[DFT-PBE] NiPdSi(110) slab in F-43m, cubic, 9.8 Å thick: surface energy σ = 1.25 J/m2
[SevenNet-l3i5 (machine-learned potential)] LaCuOTe(100) slab in P4/nmm, tetragonal, 6.2 Å thick: surface energy σ = 0.54 J/m2
[DFT-PBEsol] GeNiSi(110) slab in F-43m, cubic, 9.9 Å thick (remark: doubtful: it includes the strain energy of another functional's geometry): surface energy σ = 1.19 J/m2
[r²SCAN+rVV10] BaMgSi in P4/nmm, (100) surface, 11.5 Å film (remark: doubtful: it includes the strain energy of another functional's geometry): surface energy σ = 0.96 J/m2
[DFT-PBE] ZrTiS₄(010) slab in P2₁/m, monoclinic, 3.7 Å thick (remark: doubtful: it includes the strain energy of another functional's geometry): surface energy σ = 0.19 J/m2
[DFT-PBEsol] Ba2N in R-3m, (11-20) surface, 10.1 Å film: surface energy σ = 0.59 J/m2
[r²SCAN+rVV10] PdAuSn₈(010) slab in C222, orthorhombic, 11.5 Å thick: surface energy σ = 0.58 J/m2
[PET-OMat-S (machine-learned potential)] Fe₂PtNi(010) slab in C2/m, monoclinic, 4.0 Å thick: surface energy σ = 2.12 J/m2
[DFT (LDA)] BaSrCa8 in P4/m, (110) surface, 18.6 Å film (remark: doubtful: it includes the strain energy of another functional's geometry): surface energy σ = 0.78 J/m2
[DFT-PBEsol] MgPb(001) slab in Pmma, orthorhombic, 16.0 Å thick: surface energy σ = 0.48 J/m2
[MACE-MPA-0 (machine-learned potential)] WMo(001) slab in P2₁/m, monoclinic, 10.4 Å thick: surface energy σ = 3.20 J/m2
[DFT-PBEsol] SnIn(010) slab in C2/m, monoclinic, 11.8 Å thick: surface energy σ = 0.44 J/m2
[PET-OMAD-S (machine-learned potential)] FeB-type ZrSi(010) slab, 9.4 Å thick: surface energy σ = 1.97 J/m2
[DFT-PBEsol] ZnO(10-10) slab, 5.6 Å thick: surface energy σ = 0.93 J/m2
[MACE-MPA-0 (machine-learned potential)] fcc Ti(110) slab, 14.3 Å thick: surface energy σ = 1.88 J/m2 [lab value: Ti (phase not stated): mean surface energy = 1.7 J/m² (high temperature, printed temperature unit doubtful)]
[DFT (LDA)] LaTiGe₂(001) slab in Cmcm, orthorhombic, 8.3 Å thick (remark: doubtful: it includes the strain energy of another functional's geometry): surface energy σ = 1.52 J/m2